Simulation summary

PET-MAD-S 1.6+D3(BJ) (machine-learned potential) predicts that BaSiCl4F2 (I4/mmm, No. 139) (remark: doubtful: the cell and its end members may not have kept one structure) has an energy of mixing from BaSiF6 and BaSiCl6 in the Fm-3m structure of -22.01 meV/atom.

rSCAN predicts that BaSiClF5 (I4mm, No. 107) (remark: doubtful: it includes the strain energy of another functional's geometry) has an energy of mixing from BaSiF6 and BaSiCl6 in the Fm-3m structure of -11.46 meV/atom.